DFT results

weberite-type Ag₂NiCrF₇ (#74) / derived from the RPA on the spins' coupling (on r²SCAN+U's orbitals) (remark: too small to rank the orders) / EFM − E_AFM for the lowest antiparallel configuration (RPA): 1 meV per magnetic atom
Fr₃NiFe₂O₆ (#147) / derived from the RPA on the spins' coupling (on r²SCAN+U's orbitals) / EFM − E_AFM for the lowest antiparallel configuration (RPA): 383 meV per magnetic atom
Fe₂Sc₂OF₁₀ (#69) / derived from the RPA on the spins' coupling (on r²SCAN+U's orbitals) / EFM − E_AFM for the lowest antiparallel configuration (RPA): 246 meV per magnetic atom
Ni₂Fe₂O₃(TeO₃)₂ (#150) / derived from the RPA on the spins' coupling (on r²SCAN+U's orbitals) / EFM − E_AFM for the lowest antiparallel configuration (RPA): 123 meV per magnetic atom
CoCrF₇ (#12) / derived from the RPA on the spins' coupling (on r²SCAN+U's orbitals) / EFM − E_AFM for the lowest antiparallel configuration (RPA): 39 meV per magnetic atom
ScMoO₃ (#148) / derived from the RPA on the spins' coupling (on r²SCAN+U's orbitals) / EFM − E_AFM for the lowest antiparallel configuration (RPA): 256 meV per magnetic atom
Fe₂OCl₄ (#12) / derived from the RPA on the spins' coupling (on r²SCAN+U's orbitals) / EFM − E_AFM for the lowest antiparallel configuration (RPA): 232 meV per magnetic atom
Ni₁₀O₉(OH)₂ (#164) / derived from the RPA on the spins' coupling (on r²SCAN+U's orbitals) / EFM − E_AFM for the lowest antiparallel configuration (RPA): 101 meV per magnetic atom
Ga₂Mo₄O₉ (#165) / derived from the RPA on the spins' coupling (on r²SCAN+U's orbitals) / EFM − E_AFM for the lowest antiparallel configuration (RPA): 417 meV per magnetic atom
Fe7Si3O10(OH)8 (P1) / derived from the RPA on the spins' coupling (on r²SCAN+U's orbitals) / EFM − E_AFM for the lowest antiparallel configuration (RPA): 25 meV per magnetic atom
MoPO₄ (#2) / derived from the RPA on the spins' coupling (on r²SCAN+U's orbitals) / EFM − E_AFM for the lowest antiparallel configuration (RPA): 188 meV per magnetic atom
SrCrO2 (P4/mmm) / derived from the RPA on the spins' coupling (on r²SCAN+U's orbitals) / EFM − E_AFM for the lowest antiparallel configuration (RPA): 244 meV per magnetic atom
orthorhombic CuNb₂O₆ / derived from the RPA on the spins' coupling (on r²SCAN+U's orbitals) (remark: too small to rank the orders) / EFM − E_AFM for the lowest antiparallel configuration (RPA): 2 meV per magnetic atom
LiV₃OF₁₁ (#4) / derived from the RPA on the spins' coupling (on r²SCAN+U's orbitals) (remark: too small to rank the orders) / EFM − E_AFM for the lowest antiparallel configuration (RPA): 2 meV per magnetic atom
Cr₃BO₆ (#62) / derived from the RPA on the spins' coupling (on r²SCAN+U's orbitals) / EFM − E_AFM for the lowest antiparallel configuration (RPA): 25 meV per magnetic atom
FeCN₃H₆S₂ (#14) / derived from the RPA on the spins' coupling (on r²SCAN+U's orbitals) / EFM − E_AFM for the lowest antiparallel configuration (RPA): 575 meV per magnetic atom
NiH6C4O6 (P21/c) / derived from the RPA on the spins' coupling (on r²SCAN+U's orbitals) / EFM − E_AFM for the lowest antiparallel configuration (RPA): 8 meV per magnetic atom
CrVO5 (P4/n) / derived from the RPA on the spins' coupling (on r²SCAN+U's orbitals) / EFM − E_AFM for the lowest antiparallel configuration (RPA): 30 meV per magnetic atom
K₂Na₄Co₂O₅ (#136) / derived from the RPA on the spins' coupling (on r²SCAN+U's orbitals) / EFM − E_AFM for the lowest antiparallel configuration (RPA): 74 meV per magnetic atom
KFeO₂ (#33) / derived from the RPA on the spins' coupling (on r²SCAN+U's orbitals) / EFM − E_AFM for the lowest antiparallel configuration (RPA): 318 meV per magnetic atom
kamiokite (Fe₂Mo₃O₈) / derived from the RPA on the spins' coupling (on r²SCAN+U's orbitals) / EFM − E_AFM for the lowest antiparallel configuration (RPA): 8 meV per magnetic atom
AlVMoO₄ (#74) / derived from the RPA on the spins' coupling (on r²SCAN+U's orbitals) / EFM − E_AFM for the lowest antiparallel configuration (RPA): 445 meV per magnetic atom
Al2VO4 (P4122) / derived from the RPA on the spins' coupling (on r²SCAN+U's orbitals) / EFM − E_AFM for the lowest antiparallel configuration (RPA): 241 meV per magnetic atom
Al₂Mo₄O₉ (#165) / derived from the RPA on the spins' coupling (on r²SCAN+U's orbitals) / EFM − E_AFM for the lowest antiparallel configuration (RPA): 660 meV per magnetic atom
Rb₂SrMn₄P₄ (#139) / derived from the RPA on the spins' coupling (on r²SCAN+U's orbitals) / EFM − E_AFM for the lowest antiparallel configuration (RPA): 475 meV per magnetic atom
Ba₂Ni₂O₅ (#155) / derived from the RPA on the spins' coupling (on r²SCAN+U's orbitals) / EFM − E_AFM for the lowest antiparallel configuration (RPA): 93 meV per magnetic atom
Mn4GeSe2 (I4/mmm) / derived from the RPA on the spins' coupling (on r²SCAN+U's orbitals) / EFM − E_AFM for the lowest antiparallel configuration (RPA): 398 meV per magnetic atom
Ag6MgMo10O33 (P1) / derived from the RPA on the spins' coupling (on r²SCAN+U's orbitals) (remark: too small to rank the orders) / EFM − E_AFM for the lowest antiparallel configuration (RPA): 1 meV per magnetic atom